Calculated properties

Crystal & Space group & System & Method & Remark & Result \\
\hline
Zr₂TiTe₆ & C2/m, #12 & isolated sheet, 1 ML & rMS-RPBEl & - & density of states within about 0.2 eV of the Fermi level 0.320 states/eV per atom \\
Hf2Zr2Nb3N7 & C2/m & - & PBEsol & - & formation energy -1.6 eV per atom \\
NiNbO₄ & I4₁md, #109 & - & PBEsol & without LO-TO splitting & highest zone-center phonon frequency 793 cm⁻¹ \\
ordered Sn₀.₅Ge₀.₄Si₀.₁ & Cm, #8 & neutral silicon-on-tin antisite (site 4 of 5), 30-atom supercell & HSE06 & - & density of states within about 0.4 eV of the Fermi level 0.033 states/eV per atom \\
CsScMnBr₆ & P312, #149 & (112̄0) surface, 6.8 Å thin film & PBEsol & - & largest spin moment on one atom 4.264 μB \\
TbAl₂Ge₂ & P3̄m1, #164 & (112̄0) surface, 4.2 Å thin film & PBEsol & - & net magnetic moment 1.1 μB per atom \\
Sr₂Al₃Sn & R3̄m, #166 & calcium incorporated on the strontium sublattice, substitution level 1/8 & r2SCAN & - & lattice constant a 5.778 Å; lattice constant c 15.23 Å; mean distance from the doped site to its 16 nearest neighbours 3.496 Å; change in volume per atom -1.053 % \\
Ba₅AgZn₄ & P4/mmm, #123 & (101) surface, 11.8 Å thin film & HSE06 & - & density of states within about 0.2 eV of the Fermi level 0.717 states/eV per atom \\
RuCuO₄ & Pnc2, #30 & tin incorporated on the ruthenium sublattice, substitution level 1/4 & PBEsol & doubtful: a missing or small moment may come from starting with too little spin, or none & density of states within about 0.4 eV of the Fermi level 0.585 states/eV per atom \\
SrZn₃ & C2/m, #12 & - & PBEsol & doubtful: it relaxed to a cell whose proportions differ from the given one's by over 8% & volume 20 Å³ per atom \\
Ti₄Nb₂Mo & - & (001) slab, t_film ≈ 12 Å, surface ∥ parent {11-20}_hex, Cr replacing the outermost Nb & HSE06 & - & calculated band gap 0.0 eV \\
Cu₂HgSiS₄ & I4̄2m, #121 & - & PBEsol & - & mean electron effective mass 0.13 electron masses \\
AgCu₂Al & Pmmn, #59 & (100) surface, 8.6 Å thin film & HSEsol & - & calculated band gap 0.0 eV \\
PtZn₃ & Pmmn, #59 & (100) surface, 6.5 Å thin film & r2SCAN & - & mean distance to the nearest neighbour 2.612 Å; distance between the film's outermost nuclei 4.601 Å; shortest distance between two atoms 2.573 Å \\
Ba6Au2Al & Fmmm & - & PET-OMAD-S (machine-learned potential) & without LO-TO splitting & highest zone-center phonon frequency 169 cm⁻¹ \\
VPtSe₄ & C2/m, #12 & isolated sheet, number of layers: 2 & rVV10 & - & cleavage energy 0.5 J/m² \\